DFT results

NiAs-type CrSb (space group P6₃/mmc) (no spin) was studied in WC (remark: doubtful: it includes the strain energy of another functional's geometry), where its energy relative to the FM-initialized state equals 324.3 meV per Cr atom. Within revTPSS, Cr₃LiO₈ (space group Pnnm) (no spin) (remark: doubtful: it includes the strain energy of another functional's geometry) is found to have an energy relative to the FM-initialized state of 373.9 meV per Cr atom. CrPS₄ (space group C2/m) (no spin) was studied in optB88-vdW, where its energy relative to the FM-initialized state equals 541.1 meV per Cr atom. spinel CdCr2O4 (space group Fd-3m) (no spin) was studied in hybrid DFT (HSE06) (remark: doubtful: it includes the strain energy of another functional's geometry), where its energy relative to the FM-initialized state equals 3284 meV per Cr atom. CrNbO4 (space group Cmmm) (spins alternating (010) planes) was studied in PBEsol+U (remark: doubtful: it includes the strain energy of another functional's geometry), where its energy relative to the FM-initialized state equals -5.19 meV per Cr atom. Within DFT (r2SCAN), KCrS2 (space group R-3m) (no spin) is found to have an energy relative to the FM-initialized state of 2275 meV per Cr atom. Within DFT (LDA), C₂CrTa (space group R-3m) (no spin) (remark: doubtful: it includes the strain energy of another functional's geometry) is found to have an energy relative to the FM-initialized state of -9.67 meV per Cr atom. ZnCr2O4 (space group Fd-3m) (no spin) was studied in DFT (PBEsol), where its energy relative to the FM-initialized state equals 1022 meV per Cr atom. Within DFT (LDA), C₃Cr₂N₃Zr₄ (space group P4mm) (no spin) (remark: doubtful: it includes the strain energy of another functional's geometry) is found to have an energy relative to the FM-initialized state of -151.3 meV per Cr atom. Within DFT (LDA), AgCrSe₂ (space group R3m) (spins alternating (10-11) planes) (remark: doubtful: it includes the strain energy of another functional's geometry) is found to have an energy relative to the FM-initialized state of 22.94 meV per Cr atom. Cr2PBr2I (space group Pmm2) (spins alternating (110) planes) was studied in DFT (LDA) (remark: doubtful: it includes the strain energy of another functional's geometry), where its energy relative to the FM-initialized state equals 138.9 meV per Cr atom. Within DFT (PBEsol), CaCr₄S₈ (space group R-3m) (no spin) is found to have an energy relative to the FM-initialized state of 378.3 meV per Cr atom.